First-principles data

gaseous TeH(NHtBu)⁺, doublet, cation of: (tert-butylamido)hydridotellurium
functional: ωB97X-D3(BJ)
remark: the ion is at best metastable
r(Te-H) (center to ligand): 1.657 angstrom
Te-N internuclear distance: 1.938 angstrom
H–Te–N angle: 92 °